DFT results

compound	space group	case	theory	result
Nb2Ru	I4/mmm	(001) surface, 19.1 Å film	DFT-LDA	work function φ 4.3 eV
cubic CuNiP	No. 216	Au-on-Ni substitution, 1 in every 8 substituted	optB88-vdW	electronic DOS in a window of about ±0.4 eV centered on the Fermi energy 0.579 states/eV per atom